## Y$_6$AuIn$_5$ (space group Cmmm)
DFT-r2SCAN results
ħω_p (intraband, unscreened): 2.92 eV
minimum unscreened plasma energy over polarizations: 2.86 eV
lowest plasmon energy: 12.24 eV
localised surface plasmon Q factor (−ε$_1$/ε$_2$) for 633 nm light: 0.10
solar absorptance of an opaque sample: 42 %
luminous transmittance of a 10 nm thick film: 22 %

## ReOs3 (space group P63/mmc)
DFT-r2SCAN results
n(Re 5d) per atom summed over filled states: 5.8
barycentre of the filled part of the Re 5d band referenced to the Fermi energy: -3.60 eV
n(Os 5d) per atom summed over filled states: 6.9
barycentre of the filled part of the Os 5d band referenced to the Fermi energy: -3.67 eV

## Nb$_3$CoAl$_3$Si$_2$ (space group P$\bar{6}$2m)
DFT-r2SCAN results
density of electronic states at ε$_F$: 0.38 per eV per atom

## K$_2$HgSnPo$_4$ (space group I$\bar{4}$2m)
r2SCAN+rVV10 shifted to the HSE06 gap results
n(E ⊥ c) at 589 nm: 3.40
c-axis refractive index at 589 nm: 5.17